Q: What does HSE06 on r2SCAN geometries give for an O atom (bonded to 2 In and 1 Zn; 2.84 Å from the defect) at an O vacancy (charge +2; the missing O was bonded to 1 In, 2 Ga and 1 Zn; nearest metals Ga at 2.1 Å, In at 2.2 Å, Ga at 2.3 Å, Zn at 2.4 Å and Ga at 3.6 Å) in melt-quenched amorphous InGaZnO4 (quench rate 270 K/ps) (remark: such values missed their lab check; a learned potential made the glass)?
A: The ¹⁷O C_Q is 5.64 MHz.